Calculated properties

crystal  space group  system  method  result
monoclinic Ta2W4Ga7B  C2, #5  -  PET-OMAD-S (machine-learned potential)  maximum phonon frequency at Γ (simulation cell) 308.1 1/cm
monoclinic Ba2CuAg3O4  C2/m, #12  -  SevenNet-0 (machine-learned potential)  maximum phonon frequency at Γ (simulation cell) 538.4 1/cm; mixing energy relative to BaAg2O2 and BaCu2O2 in the I41/amd structure 2.642 meV atom⁻¹
orthorhombic LaLuTa2N4O2  Fmm2, #42  -  MACE-MPA-0 (machine-learned potential)  maximum phonon frequency at Γ (simulation cell) 919.8 1/cm
ordered Hf0.5Zr0.5S3  -  sheet  DFT-r2SCAN  maximum phonon frequency at Γ (simulation cell) 541.5 1/cm; mixing energy relative to isostructural ZrS3 and HfS3 sheets 0.751 meV atom⁻¹
monoclinic ordered Ba1.5Ca0.5LaNbO6  Pm, #6  -  SevenNet-0+D3(BJ) (machine-learned potential)  maximum phonon frequency at Γ (simulation cell) 738.5 1/cm
cubic Zn6SnO8  Fm-3m, #225  -  DFT-PBEsol  maximum phonon frequency at Γ (simulation cell) 578.4 1/cm; VRH Poisson's ratio 0.327; longitudinal sound velocity vl (polycrystalline) 5.917 km/s; transverse wave speed cT in a polycrystalline solid 2.997 km/s; ΘD (elastic) 454.2 K
orthorhombic ZrNbTa2SiGe  Imm2, #44  -  MACE-MPA-0 (machine-learned potential)  maximum phonon frequency at Γ (simulation cell) 355.8 1/cm; mixing energy relative to ZrNbTa2Ge2 and ZrNbTa2Si2 in the P4mm structure -1.200 meV atom⁻¹
Ba4Mg3ZnGe4  Imm2  -  SevenNet-0 (machine-learned potential)  maximum phonon frequency at Γ (simulation cell) 231.5 1/cm; mixing energy relative to BaZnGe and BaMgGe in the P63/mmc structure 2.993 meV atom⁻¹
tetragonal Au2LiPO4  I-4, #82  -  MACE-MPA-0 (machine-learned potential)  maximum phonon frequency at Γ (simulation cell) 884.0 1/cm
tetragonal Ta2NbVO10  P-4m2, #115  -  DFT-PBEsol  maximum phonon frequency at Γ (simulation cell) 1006 1/cm; median of the optical transition energies 5.755 eV; mixing energy relative to TaVO5 and TaNbO5 in the P4/n structure 10.94 meV atom⁻¹
monoclinic In8N2As4BiSb  Cm, #8  -  PET-OMAD-S (machine-learned potential)  maximum phonon frequency at Γ (simulation cell) 478.0 1/cm; mixing energy relative to In4NAs2Sb and In4NAs2Bi in the P3m1 structure 1.685 meV atom⁻¹
monoclinic In3Ga3AsP5  Pm, #6  -  MACE-MPA-0 (machine-learned potential)  maximum phonon frequency at Γ (simulation cell) 347.0 1/cm; mixing energy relative to InGaP2 and InGaAs2 in the Cmmm structure -4.709 meV atom⁻¹